Crystal; Case; Method; Remark; on-site force constant of Au along the softest direction [eV/Å²]; Intermediate principal value of the onsite force-constant tensor Φ_ii of the gold atom [eV/Å²]; on-site force constant of Au along the stiffest direction [eV/Å²]
ZB gallium monoarsenide; interstitial Au, charge +1; PBEsol; rough, as an atom is too loosely held to be harmonic; 1.2; 8.9; 8.9